Task: estimate the one-shot HSE06 on r2SCAN+rVV10 orbitals and geometries result for a free-standing (100) slab of antipolar orthorhombic (Pbca) Hf0.5Zr0.5O2 with 6 cation layers (indexed using lattice parameters 10.0, 5.2 and 5.1 Å, alternating planes of hafnium and zirconium, uptake of 2 HCl per 27 Å² cell on each face) (remark: not checked against measurements; the bare film is only metastable).
Answer: mean HCl uptake energy per molecule, relative to the adsorbate-free film (negative if downhill) -1.644 eV

Task: estimate the r2SCAN on r2SCAN+rVV10 geometries result for a slab model of the orthorhombic Pca21 HfO2 (001) surface (free-standing, 6 cation layers) (c as the polar axis, biaxial strain of -3%, OH⁻/H⁺ adsorbed on the positive/negative polar surfaces, 1 each per 25 Å²) (remark: not checked against measurements; rough, as the bare film leaves this phase).
Answer: total-energy change per pair of compensating surface charges, relative to the bare film, with H2O consumed (negative if favored) -0.129 eV

Task: estimate the LDA on r2SCAN+rVV10 geometries result for a slab model of the orthorhombic Pca21 ZrO2 (001) surface (free-standing, 6 cation layers) (2 extra F⁻ on the positive face and 2 F in place of O on the negative per 27 Å² cell, polar c-axis, faces named by the as-cut polarization direction) (remark: not checked against measurements; the film left that phase as it relaxed, and what it became depends on the search; rough, as the bare film leaves this phase).
Answer: surface charge-pair formation energy E_f with respect to the clean film (per pair, HF in, H2O out, favorable if negative) -3.034 eV